{"compound": "Nd2HfN3", "space_group": "P-3m1", "system": "(10-12) surface plane", "method": "DFT-r2SCAN", "remark": "on (10−12), with the saddle 0.37 eV below the gas", "barrier to splitting gaseous NH3 in r2SCAN [eV]": 0.00}